Simulation summary

formula	space group	functional	remark	E_mix (ref. Ag₂TlBiCl₆ and Au₂TlBiCl₆, both R3) [meV per atom]
AgAuTlBiCl6	R3	LDA	doubtful: it includes the strain energy of another functional's geometry	-19.95